{"formula": "ThIrZn", "sg": "P-62m", "xc": "MACE-MPA-0 (machine-learned potential)", "remark": "without LO-TO splitting", "top zone-centre optical mode [cm-1]": 156}
{"formula": "B11 TiCu", "case": "at p = 4 GPa", "xc": "PET-OMAD-S (machine-learned potential)", "remark": "without LO-TO splitting", "top zone-centre optical mode [cm-1]": 316}
{"formula": "Ni₂CuSn", "sg": "Amm2", "xc": "DFT (PBE)", "remark": "without LO-TO splitting", "top zone-centre optical mode [cm-1]": 240}
{"formula": "BaPbP", "sg": "P-6m2", "xc": "DFT (PBEsol)", "remark": "without LO-TO splitting", "top zone-centre optical mode [cm-1]": 198}